{"formula": "BaCo3O6", "sg": "C2/m", "case": "at 300 K", "xc": "r²SCAN+U", "frequency below which heat is carried in 100 nm grains (50%) [cm-1]": 217, "frequency below which heat is carried in 100 nm grains (90%) [cm-1]": 362}
{"formula": "SrAgSe₂O₆", "sg": "C2/c, No. 15", "case": "600 K", "xc": "DFT-r2SCAN", "lattice thermal conductivity within one 100 nm grain (a) [W/(m K)]": 0.74, "lattice thermal conductivity within one 100 nm grain (b) [W/(m K)]": 1.4, "lattice thermal conductivity within one 100 nm grain (c) [W/(m K)]": 1.2}
{"formula": "beta-ReCl4", "sg": "P2/c", "xc": "r²SCAN+rVV10", "rms displacement at 298 K (Re, a) [Å]": 0.094, "rms displacement at 298 K (Re, b) [Å]": 0.118, "rms displacement at 298 K (Re, c) [Å]": 0.112, "rms displacement at 298 K (Cl, a) [Å]": 0.129, "rms displacement at 298 K (Cl, b) [Å]": 0.150, "rms displacement at 298 K (Cl, c) [Å]": 0.146}
{"formula": "D019 WCo3", "sg": "P63/mmc", "xc": "DFT-r2SCAN", "thermal pressure at 300 K (a) [MPa/K]": 6.5, "thermal pressure at 300 K (b) [MPa/K]": 6.5, "thermal pressure at 300 K (c) [MPa/K]": 6.2}
{"formula": "SbSiSe3", "sg": "R-3", "case": "electrons", "xc": "HSE06 with spin–orbit coupling", "Seebeck coefficient at 300 K (doping 1e+18 per cm³) [μV/K]": -290, "Seebeck coefficient at 300 K (doping 1e+19 per cm³) [μV/K]": -122, "Seebeck coefficient at 300 K (doping 1e+20 per cm³) [μV/K]": -59, "Seebeck coefficient at 300 K (doping 1e+21 per cm³) [μV/K]": -53}
{"formula": "Cd4BeTe5", "sg": "I-4", "xc": "r²SCAN and r²SCAN+rVV10", "refractive indices for light polarised (across c)": 2.728, "refractive indices for light polarised (along c)": 2.742}
{"formula": "Y3NbO7", "sg": "C2221", "case": "holes", "xc": "HSE06 with spin–orbit coupling", "highest power factor over relaxation time (with a coefficient of at least 100 microvolt per K, 300 K) [×10¹⁰ W/(m K² s)]": 6.2}
{"formula": "Ti4CN3", "sg": "Pm-3m", "case": "Ti 2p core level, reference: titanium, in space group 194", "xc": "DFT-r2SCAN", "binding energy from the Fermi level [eV]": 454.69, "binding energy shift [eV]": 0.89, "initial state part of the shift [eV]": 0.91, "screening part of the shift [eV]": -0.02}
{"formula": "ordered Mg₀.₅Zn₀.₅O", "sg": "P3m1, No. 156", "case": "electrons", "xc": "HSE06 with spin–orbit coupling", "highest power factor over relaxation time (300 K) [×10¹⁰ W/(m K² s)]": 2.3, "highest power factor over relaxation time (600 K) [×10¹⁰ W/(m K² s)]": 6.4, "highest power factor over relaxation time (900 K) [×10¹⁰ W/(m K² s)]": 11}
{"formula": "PdSr₂O₃", "sg": "Immm, No. 71", "xc": "DFT-r2SCAN", "theoretical least direct gap [eV]": 0.93}
{"formula": "Ni₂SrS₄", "sg": "P2₁/m, No. 11", "case": "holes", "xc": "r²SCAN with spin–orbit coupling", "remark": "The undoped crystal's own electrons and holes change the coefficient by 10 μV/K or more up to 10¹⁹ per cm³ at 600 K and up to 10²⁰ at 900 K, and the second set's often at heavier doping and lower temperature too. Those values, of which some even have their sign reversed, hang on the gap, and on giving electrons and holes the same relaxation time. r2SCAN usually makes a gap too narrow", "Seebeck coefficient at 600 K (doping 1e+18 per cm³) [μV/K]": -65, "Seebeck coefficient at 600 K (doping 1e+19 per cm³) [μV/K]": 576, "Seebeck coefficient at 600 K (doping 1e+20 per cm³) [μV/K]": 406, "Seebeck coefficient at 600 K (doping 1e+21 per cm³) [μV/K]": 211}
{"formula": "Sc₂TeSe₂", "sg": "Immm, No. 71", "xc": "r²SCAN+rVV10", "nearest neighbours (Sc–Se) [Å]": 2.69, "nearest neighbours (Sc–Te) [Å]": 2.90}
{"formula": "luzonite-type In₀.₇₅Ga₀.₂₅As", "sg": "P4̄3m, No. 215", "case": "holes", "xc": "HSE06 with spin–orbit coupling", "highest power factor over relaxation time (with a coefficient of at least 100 microvolt per K, 300 K) [×10¹⁰ W/(m K² s)]": 5.7, "highest power factor over relaxation time (with a coefficient of at least 100 microvolt per K, 600 K) [×10¹⁰ W/(m K² s)]": 24}
{"formula": "ZnSrOTe", "sg": "P6₃mc, No. 186", "case": "electrons", "xc": "r²SCAN with spin–orbit coupling", "highest power factor over relaxation time (300 K) [×10¹⁰ W/(m K² s)]": 22, "highest power factor over relaxation time (600 K) [×10¹⁰ W/(m K² s)]": 59, "highest power factor over relaxation time (900 K) [×10¹⁰ W/(m K² s)]": 91}
{"formula": "BaIn₂P₄O₁₄", "sg": "C2/c, No. 15", "case": "electrons", "xc": "HSE06 with spin–orbit coupling", "Seebeck coefficient at 300 K (doping 1e+18 per cm³) [μV/K]": -404, "Seebeck coefficient at 300 K (doping 1e+19 per cm³) [μV/K]": -213, "Seebeck coefficient at 300 K (doping 1e+20 per cm³) [μV/K]": -68}
{"formula": "MgCaGeO₄ olivine", "case": "holes", "xc": "HSE06 with spin–orbit coupling", "Seebeck coefficient at 600 K (doping 1e+18 per cm³) [μV/K]": 797, "Seebeck coefficient at 600 K (doping 1e+19 per cm³) [μV/K]": 599, "Seebeck coefficient at 600 K (doping 1e+20 per cm³) [μV/K]": 401, "Seebeck coefficient at 600 K (doping 1e+21 per cm³) [μV/K]": 208}